Relaxed structures from a DFT study of the aqueous equilibrium [MoO2(C2H2O4)(C2O4)(OH)]⁻ + C2H2O4 ⇌ [MoO2(C2HO4)(C2H2O4)(C2O4)]⁻ + H2O; ligand, in any protonation state: oxalate

They can include metastable forms and fragments. Learned potentials proposed many of the starting structures.

A dissolved species (6 C, 5 H, 1 Mo and 15 O atoms, charge -1, singlet), relaxed in B3LYP-D4 in a continuum of water:
27
pbc="F F F"
Mo -1.244 0.428 -1.006
O 0.212 -4.363 -3.019
C 0.158 -3.467 -2.206
O 0.847 -3.487 -1.085
C -0.733 -2.218 -2.461
O -0.892 -1.493 -1.391
O -1.197 -2.012 -3.562
O -0.887 -0.835 3.75
C -0.049 -1.347 3.045
O 0.854 -2.199 3.502
C 0.074 -1.072 1.519
O -0.788 -0.29 1.036
O 1.008 -1.643 0.925
O -0.908 2.198 -0.073
C 0.065 2.989 0.198
O 1.259 2.82 -0.031
C -0.373 4.301 0.906
O 0.628 5.12 1.173
O -1.522 4.55 1.186
O 1.081 0.324 -1.06
O -1.148 1 -2.595
O -2.902 0.345 -0.689
H 1.471 4.726 0.866
H 1.391 -0.382 -0.456
H 0.722 -2.687 -0.509
H 1.427 -2.479 2.755
H 1.445 1.172 -0.716

A dissolved species (6 C, 3 H, 1 Mo and 14 O atoms, charge -1, singlet), relaxed in B3LYP-D4 in a continuum of water:
24
pbc="F F F"
Mo 0.309 -0.586 0.583
O -3.985 -1.83 -0.958
C -3.249 -2.765 -0.748
O -3.596 -4.019 -0.975
C -1.806 -2.613 -0.189
O -1.477 -1.387 0.044
O -1.13 -3.616 -0.021
O 3.022 3.292 0.606
C 3.613 2.273 0.874
O 4.91 2.24 1.128
C 2.928 0.88 0.954
O 1.657 0.926 0.735
O 3.61 -0.101 1.209
O -0.996 1.06 0.994
C -1.434 1.892 0.125
O -2.181 2.845 0.298
C -0.907 1.585 -1.299
O -1.293 2.357 -2.272
O -0.153 0.635 -1.462
O 1.26 -1.58 -0.401
O 0.458 -1.246 2.127
H -2.853 -4.613 -0.739
H 5.186 1.318 1.317
H -1.895 3.054 -1.932

A dissolved species (6 C, 3 H, 1 Mo and 14 O atoms, charge -1, singlet), relaxed in B3LYP-D4 in a continuum of water:
24
pbc="F F F"
Mo 1.048 1.611 -0.46
O -0.536 -0.81 -4.12
C 0.083 -1.504 -3.35
O 0.236 -2.806 -3.515
C 0.77 -0.958 -2.067
O 0.619 0.323 -1.919
O 1.364 -1.728 -1.336
O -0.361 -0.104 0.715
C 0.022 -0.936 1.524
O 1.25 -1.112 1.913
C -1.012 -1.883 2.169
O -0.476 -2.694 3.059
O -2.176 -1.837 1.851
O -0.963 2.158 -0.75
C -1.583 2.836 0.162
O -2.741 3.213 0.13
C -0.652 3.15 1.368
O 0.545 2.64 1.205
O -1.008 3.796 2.331
O 1.83 2.799 -1.356
O 2.299 0.756 0.348
H 0.766 -3.174 -2.777
H 1.839 -0.465 1.425
H -1.162 -3.273 3.448

A dissolved species (6 C, 3 H, 1 Mo and 14 O atoms, charge -1, singlet), relaxed in B3LYP-D4 in a continuum of water:
24
pbc="F F F"
Mo 0.968 1.529 -0.281
O -1.368 -1.339 -3.156
C -0.169 -1.427 -3.267
O 0.417 -2.286 -4.083
C 0.833 -0.551 -2.465
O 0.247 0.31 -1.694
O 2.029 -0.73 -2.61
O -0.33 -0.227 1.008
C 0.124 -1.227 1.542
O 1.382 -1.557 1.598
C -0.793 -2.257 2.237
O -2.059 -1.905 2.138
O -0.362 -3.242 2.786
O -1.051 2.125 -0.27
C -1.518 2.784 0.741
O -2.654 3.203 0.878
C -0.425 3.015 1.825
O 0.721 2.477 1.48
O -0.626 3.622 2.854
O 1.676 2.732 -1.217
O 2.278 0.558 0.257
H 1.391 -2.196 -4.016
H 1.92 -0.85 1.136
H -2.632 -2.562 2.58

A dissolved species (6 C, 3 H, 1 Mo and 14 O atoms, charge -1, singlet), relaxed in B3LYP-D4 in a continuum of water:
24
pbc="F F F"
Mo 1.161 1.528 -0.426
O -0.625 -0.796 -3.985
C -0.004 -1.539 -3.261
O 0.134 -2.842 -3.429
C 0.732 -1.054 -1.983
O 0.655 0.242 -1.85
O 1.287 -1.832 -1.237
O -0.322 -0.08 0.799
C 0.028 -0.925 1.61
O 1.25 -1.163 1.984
C -1.045 -1.814 2.276
O -0.533 -2.676 3.131
O -2.214 -1.684 2.001
O -0.819 2.187 -0.712
C -1.384 2.934 0.181
O -2.51 3.398 0.138
C -0.429 3.21 1.378
O 0.73 2.621 1.224
O -0.741 3.896 2.33
O 1.996 2.66 -1.349
O 2.374 0.629 0.394
H -0.344 -3.13 -4.232
H 1.865 -0.551 1.482
H -1.241 -3.218 3.534

A dissolved species (6 C, 3 H, 1 Mo and 14 O atoms, charge -1, singlet), relaxed in B3LYP-D4 in a continuum of water:
24
pbc="F F F"
Mo 0.873 1.524 -0.208
O -1.034 -1.308 -3.433
C 0.174 -1.289 -3.459
O 0.888 -2.025 -4.292
C 1.036 -0.404 -2.517
O 0.325 0.326 -1.717
O 2.251 -0.459 -2.594
O -0.522 -0.26 0.909
C -0.112 -1.192 1.584
O 1.137 -1.453 1.841
C -1.126 -2.172 2.212
O -0.544 -3.13 2.907
O -2.313 -2.025 2.048
O -1.143 2.099 -0.409
C -1.727 2.733 0.557
O -2.877 3.133 0.577
C -0.761 2.957 1.757
O 0.425 2.443 1.528
O -1.083 3.54 2.769
O 1.657 2.749 -1.049
O 2.139 0.571 0.455
H 1.843 -1.861 -4.145
H 1.709 -0.764 1.392
H -1.214 -3.731 3.288

A dissolved species with 12 outer waters (6 C, 27 H, 1 Mo and 26 O atoms, charge -1, singlet), relaxed in B3LYP-D4 in a continuum of water:
60
pbc="F F F"
Mo 1.286 -0.49 0.685
O -2.437 -2.433 -1.533
C -1.669 -3.227 -1.012
O -1.966 -4.483 -0.853
C -0.252 -2.777 -0.583
O -0.241 -1.633 0.033
O 0.709 -3.472 -0.867
O 3.011 3.896 1.19
C 3.844 3.025 1.314
O 5.119 3.282 1.53
C 3.511 1.51 1.23
O 2.261 1.279 1.039
O 4.422 0.704 1.352
O -0.319 0.784 1.324
C -0.818 1.724 0.621
O -1.611 2.579 1.014
C -0.289 1.7 -0.841
O -0.688 2.542 -1.722
O 0.567 0.843 -1.099
O 2.475 -1.105 -0.351
O 1.585 -1.219 2.178
H -1.293 -5.054 -0.304
H 5.616 2.438 1.593
H -1.434 3.235 -1.44
O -3.397 -0.597 1.719
H -3.142 -0.254 0.832
H -3.219 0.145 2.34
O -2.356 -3.028 2.312
H -2.831 -3.61 1.7
H -2.669 -2.113 2.089
O -0.461 -5.952 0.573
H -1.002 -6.695 0.884
H -0.251 -5.419 1.385
O -2.646 0.229 -0.836
H -2.492 -0.673 -1.193
H -3.357 0.601 -1.377
O 0.82 0.645 -5.517
H 0.067 0.699 -6.124
H 0.84 1.519 -5.057
O 0.034 -4.257 2.638
H -0.781 -3.699 2.545
H 0.001 -4.618 3.536
O -2.827 1.619 3.348
H -3.62 2.136 3.557
H -2.399 2.097 2.603
O 3.764 6.642 1.372
H 3.542 5.69 1.313
H 4.726 6.658 1.486
O -2.486 4.146 -1.047
H -2.445 3.899 -0.1
H -2.2 5.073 -1.094
O 0.239 -1.024 -3.348
H 0.436 -0.46 -4.129
H 0.336 -0.424 -2.589
O 0.954 2.98 -4.07
H 0.374 2.871 -3.292
H 0.62 3.77 -4.52
O 2.527 -4.197 1.28
H 1.731 -4.177 1.849
H 2.181 -3.867 0.432

A dissolved species with 12 outer waters (6 C, 27 H, 1 Mo and 26 O atoms, charge -1, singlet), relaxed in B3LYP-D4 in a continuum of water:
60
pbc="F F F"
Mo -0.209 1.142 1.445
O -4.813 -0.408 0.93
C -3.838 -1.113 0.727
O -3.875 -2.172 -0.037
C -2.496 -0.822 1.426
O -2.109 0.408 1.317
O -1.931 -1.729 2.021
O 3.382 3.739 -0.359
C 3.576 2.575 -0.047
O 4.582 1.882 -0.505
C 2.648 1.857 0.962
O 1.403 2.213 0.85
O 3.108 1.064 1.764
O -1.221 2.971 1.132
C -1.674 3.403 0.01
O -2.362 4.4 -0.154
C -1.275 2.463 -1.166
O -1.586 2.727 -2.38
O -0.672 1.426 -0.856
O 0.491 -0.341 1.02
O -0.033 1.237 3.124
H -2.969 -2.603 -0.206
H 4.567 0.877 -0.292
H -2.087 3.627 -2.559
O -2.772 4.91 -2.836
H -3.652 4.774 -3.225
H -2.928 5.119 -1.894
O -1.505 -0.862 -2.394
H -1.525 -1.656 -1.818
H -1.212 -0.132 -1.818
O -7.329 -1.177 -0.129
H -7.169 -1.93 -0.717
H -6.439 -0.94 0.208
O 0.938 -3.558 0.078
H 1.268 -3.431 1.015
H 1.215 -4.451 -0.175
O 1.912 -3.165 2.533
H 1.326 -2.578 3.067
H 2.773 -2.692 2.45
O 4.572 -0.681 -0.21
H 3.695 -0.993 -0.577
H 5.251 -1.054 -0.793
O -1.615 -3.186 -0.796
H -0.728 -3.312 -0.367
H -1.751 -3.967 -1.355
O 4.391 -1.931 2.288
H 4.513 -1.491 1.415
H 5.08 -2.611 2.323
O 0.096 -1.63 3.962
H 0.359 -0.695 3.995
H -0.624 -1.635 3.296
O 2.138 -1.372 -1.081
H 1.806 -2.242 -0.745
H 1.591 -0.74 -0.58
O 0.718 4.619 -0.999
H 0.881 5.199 -1.757
H 1.606 4.323 -0.719
O 0.972 -1.246 -3.657
H 0.053 -1.116 -3.33
H 1.486 -1.293 -2.822

A dissolved species with 12 outer waters (6 C, 27 H, 1 Mo and 26 O atoms, charge -1, singlet), relaxed in B3LYP-D4 in a continuum of water:
60
pbc="F F F"
Mo 0.267 2.237 -0.516
O -1.496 -0.614 -3.694
C -0.7 -1.187 -2.968
O -0.598 -2.487 -2.941
C 0.262 -0.389 -2.054
O -0.207 0.796 -1.78
O 1.323 -0.855 -1.697
O 0.038 0.477 1.132
C -0.262 -0.582 1.664
O 0.122 -0.951 2.843
C -1.136 -1.614 0.913
O -1.171 -2.787 1.483
O -1.684 -1.304 -0.127
O -1.814 2.156 -0.091
C -2.278 2.738 0.962
O -3.443 2.777 1.325
C -1.153 3.435 1.779
O 0.022 3.286 1.231
O -1.376 4.042 2.811
O 0.295 3.534 -1.587
O 1.908 1.889 -0.213
H 0.047 -2.907 -2.255
H 0.845 -0.317 3.234
H -1.494 -3.546 0.812
O -2.697 3.888 -2.967
H -2.167 3.227 -3.468
H -3.598 3.788 -3.308
O 3.17 -0.346 1.166
H 2.743 0.359 0.643
H 2.901 -0.148 2.087
O 2.406 -2.946 0.578
H 2.615 -1.997 0.752
H 2.025 -3.296 1.415
O -1.142 2.063 -4.407
H -1.424 2.088 -5.334
H -1.317 1.142 -4.111
O 1.668 2.098 -4.259
H 0.688 2.1 -4.333
H 1.976 1.791 -5.124
O 2.071 0.435 3.679
H 2.079 1.43 3.541
H 2.371 0.268 4.585
O -3.133 -3.797 -2.251
H -3.428 -4.498 -2.853
H -2.379 -3.376 -2.706
O -1.613 -4.626 -0.133
H -0.732 -4.532 -0.568
H -2.255 -4.384 -0.848
O 2.148 3.016 3.12
H 1.727 3.599 3.794
H 1.539 3.092 2.359
O 1.069 -4.018 2.773
H 0.25 -3.551 2.516
H 1.314 -3.634 3.628
O 0.783 -3.866 -1.304
H 1.394 -3.453 -0.623
H 1.325 -4.501 -1.799
O 0.59 4.639 4.731
H -0.12 4.542 4.06
H 0.836 5.576 4.703

A dissolved species with 12 outer waters (6 C, 27 H, 1 Mo and 26 O atoms, charge -1, singlet), relaxed in B3LYP-D4 in a continuum of water:
60
pbc="F F F"
Mo 1.049 0.949 -0.041
O -1.647 -1.297 -3.252
C -0.735 -1.944 -2.766
O -0.228 -3.012 -3.312
C -0.169 -1.54 -1.389
O 0.238 -0.303 -1.35
O -0.166 -2.334 -0.464
O -0.69 -0.106 1.329
C -0.573 -1.158 1.946
O 0.533 -1.611 2.462
C -1.795 -2.089 2.092
O -1.502 -3.245 2.618
O -2.877 -1.729 1.675
O -0.727 2.043 -0.364
C -1.041 2.999 0.442
O -2.029 3.715 0.378
C 0.014 3.166 1.565
O 0.971 2.291 1.479
O -0.063 4.026 2.428
O 2.084 1.762 -1.089
O 2.06 -0.118 0.85
H 0.623 -3.454 -2.811
H 1.29 -1.049 2.143
H -2.24 -3.944 2.428
O 1.204 7.056 -2.24
H 1.236 6.215 -1.722
H 1.998 7.033 -2.795
O 3.256 -2.226 -0.928
H 3.975 -2.616 -0.407
H 2.824 -1.597 -0.323
O -3.79 3.156 -1.765
H -3.186 3.37 -1.022
H -4.431 3.882 -1.776
O -1.643 -4.787 -0.461
H -1.959 -4.916 -1.388
H -1.228 -3.899 -0.458
O -1.91 6.184 2.639
H -1.54 6.662 3.397
H -1.314 5.417 2.521
O 0.809 -6.024 -0.64
H -0.098 -5.661 -0.483
H 1.226 -6.052 0.234
O -2.308 -5.043 -3.127
H -1.603 -4.447 -3.443
H -2.078 -5.913 -3.487
O -3.137 -5.009 1.789
H -2.68 -5.032 0.906
H -2.996 -5.885 2.18
O 1.196 4.756 -0.734
H 1.167 3.945 -1.264
H 2.01 4.655 -0.179
O 1.75 -4.066 -2.272
H 2.273 -3.412 -1.742
H 1.461 -4.775 -1.638
O 2.532 4.55 3.404
H 2.577 5.433 3.801
H 1.581 4.404 3.214
O 3.457 4.501 0.804
H 3.809 3.609 0.659
H 3.178 4.511 1.752

A dissolved species with 12 outer waters (6 C, 29 H, 1 Mo and 27 O atoms, charge -1, singlet), relaxed in B3LYP-D4 in a continuum of water:
63
pbc="F F F"
Mo -1.034 1.215 -0.561
O 0.593 -3.67 -2.295
C 0.69 -2.57 -1.793
O 1.839 -2.091 -1.365
C -0.535 -1.633 -1.631
O -0.178 -0.482 -1.146
O -1.648 -1.994 -1.948
O 0.953 -0.122 4.162
C 0.617 -0.759 3.176
O 0.158 -1.981 3.23
C 0.724 -0.122 1.781
O -0.331 0.457 1.381
O 1.811 -0.189 1.176
O -1.135 2.933 0.505
C -0.403 3.964 0.727
O 0.808 4.074 0.56
C -1.179 5.177 1.296
O -0.433 6.245 1.494
O -2.364 5.147 1.546
O 1.257 1.712 -0.634
O -1.134 1.941 -2.086
O -2.597 0.648 -0.265
H 0.493 6.055 1.232
H 1.713 1.058 -0.046
H 1.704 -1.218 -0.937
H -0.03 -2.428 2.272
H 1.383 2.601 -0.222
O -0.155 -3.016 1.009
H -0.967 -3.565 0.867
H 0.629 -3.62 0.92
O 3.56 -2.28 1.758
H 2.99 -1.502 1.566
H 4.387 -2.109 1.283
O -1.77 -5.221 -2.081
H -0.975 -4.67 -2.247
H -1.457 -6.137 -2.144
O -3.619 7.491 2.593
H -2.914 8.146 2.699
H -3.164 6.702 2.233
O -4.169 -2.316 0.656
H -3.578 -3.099 0.577
H -5.002 -2.674 0.997
O 0.728 4.342 -3.435
H 1.507 4.917 -3.412
H 1.092 3.426 -3.418
O 2.129 -4.45 0.903
H 2.714 -3.697 1.17
H 2.351 -4.623 -0.025
O -1.245 5.235 -1.662
H -0.532 4.906 -2.256
H -1.113 6.193 -1.631
O 1.755 1.724 -3.324
H 2.707 1.743 -3.504
H 1.676 1.663 -2.343
O -2.385 -4.441 0.449
H -2.209 -4.792 -0.464
H -2.571 -5.216 1
O 1.791 -3.967 4.542
H 1.215 -3.269 4.175
H 1.659 -3.909 5.5
O 0.679 -0.717 -4.23
H 1.438 -1.29 -4.416
H 1.077 0.125 -3.915

A dissolved species with 12 outer waters (6 C, 29 H, 1 Mo and 27 O atoms, charge -1, singlet), relaxed in B3LYP-D4 in a continuum of water:
63
pbc="F F F"
Mo -1.316 2.13 -0.834
O -1.105 -2.374 -3.835
C -0.852 -1.669 -2.883
O -0.079 -2.059 -1.893
C -1.451 -0.241 -2.768
O -1.015 0.383 -1.714
O -2.241 0.171 -3.592
O -0.638 0.487 3.528
C -0.188 -0.347 2.763
O 0.332 -1.471 3.193
C -0.25 -0.14 1.221
O -0.669 1.006 0.887
O 0.086 -1.079 0.497
O -0.908 3.657 0.446
C -0.002 3.953 1.305
O 1.137 3.501 1.375
C -0.444 5.014 2.349
O 0.5 5.327 3.218
O -1.549 5.501 2.37
O 0.953 2.211 -1.042
O -1.427 3.043 -2.265
O -2.934 1.926 -0.366
H 1.315 4.818 3.022
H 1.479 1.384 -1.234
H -0.054 -1.44 -1.097
H 0.687 -2.113 2.487
H 1.341 2.596 -0.229
O -0.529 -4.173 -0.064
H -0.593 -5.114 -0.288
H -0.303 -3.717 -0.898
O 1.222 -0.028 -4.077
H 1.654 -0.046 -3.198
H 0.922 0.902 -4.201
O 1.375 -3.307 1.679
H 1.722 -4.034 2.218
H 0.712 -3.705 1.057
O 2.513 0.127 -1.593
H 3.388 0.495 -1.791
H 2.659 -0.481 -0.825
O 2.859 -0.938 -6.066
H 2.293 -0.581 -5.335
H 3.715 -0.499 -5.95
O -3.238 1.327 2.548
H -2.306 1.273 2.832
H -3.186 1.559 1.604
O -3.587 -1.472 2.376
H -3.474 -0.499 2.462
H -3.047 -1.87 3.095
O 0.319 2.561 -4.493
H 1.051 3.195 -4.442
H -0.265 2.8 -3.747
O 3.061 -1.364 0.621
H 3.968 -1.705 0.637
H 2.492 -2.101 0.946
O -2.036 -2.773 4.329
H -1.138 -2.44 4.147
H -2.226 -2.48 5.234
O 2.696 0.957 2.208
H 2.773 0.183 1.612
H 2.122 1.591 1.75
O -2.976 -2.549 -0.098
H -3.139 -2.157 0.792
H -2.186 -3.112 0.01
